Crystal	Theory	Remark	Result
R-3m Bi2Se3(0001) on Cmcm MgTi2O5(001)	r²SCAN+rVV10 with HSE06 band edges	-	Ev(Bi2Se3) - Ev(MgTi2O5) 0.431 eV; Ec(Bi2Se3) - Ec(MgTi2O5) -3.80 eV
Pm-3m LaMg(100) on Pca21 HfO2(100)	r²SCAN+rVV10	this method failed a lab check: work of separation	W_sep 1.61 J m⁻²
V5Si3(100) [I4/mcm]/Te(10-10) [P3_121] Schottky contact	r²SCAN+rVV10 with HSE06 band edges	this method failed a lab check: a barrier's change between two metals on one substrate	Ec − EF at the interface 0.524 eV; EF − Ev at the interface -0.112 eV
CaSe(100) [Fm-3m]/BaZnF4(010) [Cmc2_1] interface	r²SCAN+rVV10 with HSE06 band edges	-	Ev(CaSe) - Ev(BaZnF4) 4.80 eV; Ec(CaSe) - Ec(BaZnF4) 0.482 eV
YCo5(10-10) [P6/mmm]/NiSi(111) [Pnma]	r²SCAN+rVV10	-	W_sep 4.31 J m⁻²; minimum interfacial distance 2.27 Å; contact potential difference (CPD) -0.0330 eV
Ar(111) [Fm-3m]/SiB3(110) [Imma] interface	r²SCAN+rVV10 with HSE06 band edges	-	Ev(Ar) - Ev(SiB3) -5.73 eV; Ec(Ar) - Ec(SiB3) 2.50 eV
FeCo(110) [Pm-3m]/SnO2(100) [P4_2/mnm]	r²SCAN+rVV10	-	minimum interfacial distance 1.89 Å; interfacial dipole shift -1.08 eV
Fm-3m K2Te(111) on Fm-3m Tl2PtCl6(111)	r²SCAN+rVV10 with HSE06 band edges	-	Ev(K2Te) - Ev(Tl2PtCl6) 1.74 eV; Ec(K2Te) - Ec(Tl2PtCl6) 1.97 eV
TiSi2(111) [Fddd]/HfO2(11-1) [P2_1/c]	r²SCAN+rVV10	this method failed a lab check: work of separation	W_sep 0.900 J m⁻²
WSe2 monolayer in contact with Ir(110)	r²SCAN+rVV10 with HSE06 band edges	this method failed a lab check: a barrier's change between two contacts, against spectra	Ec − EF at the interface 0.947 eV; EF − Ev at the interface 0.802 eV
V2GaC(0001) [P6_3/mmc]/HgCdTe2(100) [P-4m2] [zincblende (110)] Schottky contact	r²SCAN+rVV10 with HSE06 band edges	this method failed a lab check: a barrier's change between two metals on one substrate	Ec − EF at the interface -0.543 eV; EF − Ev at the interface 0.975 eV
Pmc21 AlGaN2(010) [wurtzite (10-10)] on Pnma CaH2(001)	r²SCAN+rVV10 with HSE06 band edges	-	Ev(AlGaN2) - Ev(CaH2) -0.648 eV; Ec(AlGaN2) - Ec(CaH2) -0.389 eV
In(110) [I4/mmm]/GdTaO4(11-1) [P2/c]	r²SCAN+rVV10	-	minimum interfacial distance 2.42 Å; interfacial dipole shift 0.515 eV
Ibam SiSe2(010) on I-42d AgGaSe2(101)	r²SCAN+rVV10	-	W_sep 0.312 J m⁻²; minimum interfacial distance 2.79 Å; interfacial dipole shift -0.588 eV
Zr(0001) [P6_3/mmc]/AlAs(110) [F-43m]	r²SCAN+rVV10	this method failed a lab check: work of separation	W_sep 2.57 J m⁻²
ZrIr3(110) [Pm-3m]/AgIn5Se8(001) [P-42m]	r²SCAN+rVV10	-	minimum interfacial distance 2.46 Å; interfacial dipole shift -0.668 eV